Simulation summary

Calculations on Ge3Si3C2 (Pm) with HSE06 yield a density of states within about 0.4 eV of the Fermi energy of 0.089 states/eV per atom. Calculations on a (1 1 0) slab of TiAg$_{2}$Al (P4/mmm, No. 123) (8.4 Å thick film) with r²SCAN+rVV10 yield a work function of 4.33 eV.